Computed values

With r²SCAN with spin–orbit coupling, we obtain for orthorhombic Fe$_5$Pt$_6$Ge (space group Immm, orthorhombic) a MAE/V of 1.30 MJ/m³, a magnetocrystalline anisotropy energy of 0.27 meV per magnetic atom, a μ₀H_a of 2.7 T, a magnetic hardness parameter of 1.04 and an upper limit of the energy product of 301 kJ/m³.
With r²SCAN with HSE06's shift, we obtain for As$_{0.24}$Te$_{0.76}$ glass a theoretical optical band gap E$_g$ from the Tauc plot of 0.815 eV and a refractive index n at λ = 1550 nm of 4.102.
With r2SCAN, we obtain for orthorhombic AgP$_2$O$_6$ (space group Cmcm, orthorhombic) (T = 300 K) a median mean free path Λ of thermal energy carriers of 7.6 nm, a thermal-conductivity-weighted median phonon group velocity of 3.0 km/s and a median relaxation time τ of the heat carriers of 2.3 ps.
Calculations on Sr2AuZn7 (space group P-4m2) with r2SCAN yield a main component V$_{zz}$ of the EFG tensor at Au of 10.8 ×10²¹ V/m² and a (V$_{xx}$ − V$_{yy}$)/V$_{zz}$ at the Au site of 0.00.
With HSE06, we obtain for Ga on the N site (GaN) in cubic GaN (remark: further charges may be stable) an E$_{CBM}$ - E(0/-) of 0.12 eV.
Calculations on LaCeH2S2 (space group P-6m2) with r²SCAN shifted to the HSE06 gap yield a long-wavelength limit of the optical refractive index n$_∞$ of 2.38, an electronic dielectric constant of 5.68, a n at 589 nm of 2.49, a birefringence in the long-wavelength limit of 0.075, a Δn at 589 nm of 0.101 and a direct absorption onset at α = 1 μm⁻¹ of 2.69 eV.
With r2SCAN, we obtain for tetragonal La$_2$Ag$_3$AuGa$_4$ (space group P$\bar{4}$m2, tetragonal) a main component V$_{zz}$ of the EFG tensor at Au of -5.18 ×10²¹ V/m² and a (V$_{xx}$ − V$_{yy}$)/V$_{zz}$ at the Au site of 0.00.
Calculations on recoil-free γ-ray resonance absorption by gold-197 in hexagonal Y$_3$Mg$_3$AuAl$_2$ (space group P$\bar{6}$2m, hexagonal) with r2SCAN yield a gold quadrupole splitting Δ of 0.26 mm/s, a main component V$_{zz}$ of the EFG tensor at Au of 2.42 ×10²¹ V/m² and a (V$_{xx}$ − V$_{yy}$)/V$_{zz}$ at the Au site of 0.00.
With HSE06 with spin–orbit coupling, we obtain for p-type carriers in α-CsHF$_2$ a thermoelectric power at 900 K and a carrier density of 1e+18 cm⁻³ of 865 μV K⁻¹, a thermoelectric power at 900 K and a carrier density of 1e+19 cm⁻³ of 667 μV K⁻¹, a thermoelectric power at 900 K and a carrier density of 1e+20 cm⁻³ of 469 μV K⁻¹ and a thermoelectric power at 900 K and a carrier density of 1e+21 cm⁻³ of 274 μV K⁻¹.
With r²SCAN with HSE06 band edges, we obtain for an Y substitutional on Ba (YBa) in hexagonal Ba$_3$Te$_2$O$_9$ (space group P6$_3$/mmc, hexagonal) (Wyckoff 4f, x = 1/3, y = 2/3, z = 0.56, chemical potentials most favourable to this defect) a ΔH$_f$ (E$_F$ = E$_{VBM}$ + E$_g$/2) of 1.99 eV.
With r²SCAN with spin–orbit coupling, we obtain for RbGdTe4 (space group P4/nbm) a m$_{orb}$(Te) for M ∥ [110] of 0.001 μB and a m$_{orb}$(Te) for M ∥ [1 $\bar{1}$ 0] of 0.004 μB.
Calculations on trigonal LaAu$_2$ZnAl$_2$ (space group P$\bar{3}$m1, trigonal) with r2SCAN yield a main component V$_{zz}$ of the EFG tensor at Au of 8.21 ×10²¹ V/m² and a (V$_{xx}$ − V$_{yy}$)/V$_{zz}$ at the Au site of 0.00.
Calculations on Y3MgIr2 (space group P4/mmm) with r2SCAN yield an Ir NQCC (absolute value) of 99.9 MHz and a position of the highest-frequency peak in the iridium NQR spectrum of 50.0 MHz.
Calculations on the 197Au Mössbauer spectrum of Y6AuZn5 (space group Cmmm) with r2SCAN yield a gold quadrupole splitting Δ of 0.35 mm/s, a main component V$_{zz}$ of the EFG tensor at Au of 3.22 ×10²¹ V/m² and a (V$_{xx}$ − V$_{yy}$)/V$_{zz}$ at the Au site of 0.37.
Calculations on tetragonal Zr$_4$FeAu (space group P4/mcc, tetragonal) with r²SCAN with spin–orbit coupling yield a MAE/V of -0.38 MJ/m³ and a magnetocrystalline anisotropy energy of -0.29 meV per magnetic atom.
With HSE06 with spin–orbit coupling, we obtain for tetragonal Sr$_4$BiAsO (space group I4mm, tetragonal) an intrinsic σ/τ along the a axis at 600 K of 3.9e-05 ×10¹⁸ per Ω m s, an intrinsic σ/τ along the a axis at 900 K of 0.0035 ×10¹⁸ per Ω m s, an undoped conductivity σ along lattice vector c divided by scattering time τ at 600 K of 5.3e-06 ×10¹⁸ per Ω m s and an undoped conductivity σ along lattice vector c divided by scattering time τ at 900 K of 0.00049 ×10¹⁸ per Ω m s.